formula & symmetry & case & theory & net spin magnetic moment per cell [μ_B] & maximum atom-resolved spin moment [μ_B] \\
\hline
Ba2ZnNAs & No. 11 & neutral N interstitial (N_i), 30-atom simulation cell & r²SCAN+D4 & 1 & 0.217 \\